Task: estimate the DFT-PBEsol result for MoTc2B2 in C2/m.
Answer: net magnetic moment μ 0.00 μ_B/atom

Task: estimate the r2SCAN+U result for Li2RuWO6 in #146.
Answer: modulus of elasticity in shear 101 GPa and modulus of elasticity 250 GPa

Q: What does r2SCAN+U give for NiGeRuO5 in #2 (remark: the magnetic order is undecided)?
A: The net magnetic moment μ is 0.25 μ_B/atom.

Task: estimate the DFT-r2SCAN result for the K5Ag4TbCu4F32(110) surface in #75.
Answer: γ_surf 0.30 J m-2

Task: estimate the r2SCAN+rVV10 result for Y2TiSnO6 in #148.
Answer: calculated band gap Eg 2.22 eV

When ZrN (Fm-3m) is measured, the shear modulus is 160 GPa and the Young's modulus is 510 GPa (fcc).
Q: What does DFT-r2SCAN give for rocksalt zirconium mononitride in #225?
A: The modulus of elasticity in shear is 156.7 GPa and the modulus of elasticity is 392 GPa.

Q: What does DFT-r2SCAN give for Ba2SrAl2N4 in #2?
A: The calculated band gap Eg is 2.49 eV.

Q: What does r2SCAN+U+rVV10 give for Bi2FePdO6 in #7?
A: The atomic volume is 12.7 Å³/atom.